Computed values

| Formula | Symmetry | System | Theory | Remark | Result |
|---|---|---|---|---|---|
| monoclinic HfO2 | P2_1/c, no. 14 | In–Y complex (InHf–YHf), charge -1, spin 1/2, about C1 symmetry, nucleus: O with 2 Hf at 2.10 to 2.13 Å and 1 In at 2.50 Å, with the most spin | r²SCAN on HSE06 geometries | this charge is never the stable one; in a test radical the isotropic part was over 25% off the all-electron value | a_iso(¹⁷O) -86.3 MHz; electron–nuclear dipolar coupling constant T for ¹⁷O (A∥ = A_iso + 2T) -109 MHz |
| α-cristobalite SiO2(101) with a single-silanol density of 4.9 nm⁻² | - | reaction Mg-O-H* + SiH3(NiPr2) → Mg-O-SiH3* + HNiPr2 (next cycle's ligand exchange; following O-H* + MgCp2 → O-Mg(C5H5)* + CpH and then O-Mg(C5H5)* + H2O → O-Mg(OH)* + CpH; the grafted Mg is bonded to two O and one OH of the surface), in-plane supercell area of 1.63 nm² | HSE06-D3(BJ)//r²SCAN+rVV10 | not checked against measurements; the reference surface relaxed to a lower form; the starting fragment isn't quite the equation's; the surface rearranged as it relaxed | net energy change from isolated reactants to isolated products -0.62 eV |